DFT results

Within LAK on r²SCAN geometries, a Zn atom (neighbours O at 1.86, 1.88 and 1.89 Å; nearest metal Zn at 3.09 Å; 2.22 Å from the defect) at an O vacancy (charge +2; the missing O was bonded to 1 Ga and 2 Zn; nearest metals Zn at 2.2 Å, Zn at 2.4 Å, Ga at 2.5 Å, Ga at 2.7 Å and Ga at 2.7 Å) in amorphous InGaZnO4 generated with a cooling rate of 270 K/ps (remark: such values missed their lab check; a learned potential made the glass; includes a lasting rearrangement of the glass) is found to have a quadrupole coupling C_Q of ⁶⁷Zn of 60.7 MHz and a field-gradient asymmetry η of 0.06.